Computed values

Li2CuSbSe4 (I-42m) was studied in a learned potential, on slabs that it relaxed and DFT didn't, where its Wulff-averaged surface energy from slabs optimized by a machine learning interatomic potential without DFT relaxation equals 0.43 J/m2, its Wulff area fraction of the main facet family from slabs relaxed with a machine-learning potential but not with DFT equals 76 %, its flatness of the Wulff polyhedron based on surface slabs relaxed only with a machine-learned force field equals 1, its elongation of the Wulff polyhedron based on surface slabs relaxed by a machine-learned force field instead of DFT equals 1.19 and its ECS sphericity from MLFF-relaxed slabs without DFT relaxation equals 0.91.